Y2MgC2 (#187)
functional: DFT (PBEsol)
E_form: 0.20 eV atom⁻¹

Li2ScInO4 (I-4m2)
functional: DFT (PBEsol)
lowest zone-centre optic mode frequency (negative when imaginary): 129.5 cm⁻¹
mean electronic dielectric constant ε∞: 4.308
polarization-averaged long-wavelength refractive index: 2.075
double refraction (ne − no): -0.007

Cu2ZnGeSe4 (I-4), Ag substituting for Cu (site 1 of 2), 1 in 8
functional: DFT-LDA
substitutional energy: 0.33 eV

MoW2NbS8 (#187), neutral sulfur on the tungsten site, periodic cell with 36 atoms
functional: rVV10
DOS within ~0.4 eV of EF: 0.298 states/eV per atom